Computed values

* LiTlO2 (space group I41/amd): r2SCAN crystallographic density Dx 8.46 g/cm3, decomposition energy (negative if stable) 33 meV per atom, crystal binding energy relative to isolated atoms 3.57 eV per atom
* Bi2Ca2ORa2 (space group P63/mmc, #194): r2SCAN+rVV10 calculated band gap Eg 1.42 eV
* NbPt8Ti (space group R-3m, #166): r2SCAN V/N 15.4 Å^3/atom
* fourfold vacancy beside two Y in polar HfO2 at Δμ(O) = −2 eV: VASP (HSE06 single points, Freysoldt) energy depth of the first captured electron 2.04 eV, E_relax for the first trapped electron 1.20 eV
* GeTe3Zr (space group R3m, #160): r2SCAN+rVV10 V/N 29.5 Å^3/atom
* AsBeRb(0001) surface (space group P63/mmc, #194): r2SCAN+rVV10 γ_surf 0.62 J/m2
* Si: the Si(001) surface with 1 Al, 2 O and 1 H added, structure 727ceb: our DFT code (PBEsol) energy relative to the initial configuration -1.12 eV
* HNaO (space group Pnma, #62): r2SCAN ΔHf -1.43 eV per atom [experiment: HNaO (rhombic, Cmcm): formation enthalpy -425 kJ/mol (298 K)]
* CsKMg2F6 (space group P4/mmm): r2SCAN ΔHf -3.52 eV per atom
* Nb2O14Se2W (space group C2, #5): HSE06+D3 net spin moment 0.00 μB/atom
* Ag2Cs2S4Sn (space group P2/c, #13): r2SCAN ΔHf -0.82 eV per atom
* KHS (space group I4/m): r2SCAN+rVV10 ΔHf -0.91 eV per atom [experiment: KHS (R-3m): formation enthalpy -265.1 kJ/mol, or -0.91586 eV/atom (298 K)]